Calculated properties

| Formula | Symmetry | System | Theory | Total energy minus that of the Pm configuration in which 36% of pairs are unlike [meV per atom] |
|---|---|---|---|---|
| Ga8Te5Se3 | Pm | Pm order with 47% unlike pairs | PET-OMat-S+D3(BJ) (machine-learned potential) | -6.849 |